As substituting for Si at the metastable form of the coincidence interface of Si-terminated NiSi2(111) with N-terminated TiN(111), substituting on the most open Si site, one solute atom per 0.88 nm², matched at 7:12 surface cells, rotated by 10.9°, TiN strained by -2.8% and -2.8% / r2SCAN (remark: not checked against measurements; an idealized interface, with no sites tried inside the TiN; the clean interface may be only metastable) / solute segregation energy, referenced to a substitutional site in bulk NiSi₂ (negative values favour segregation) -0.44 eV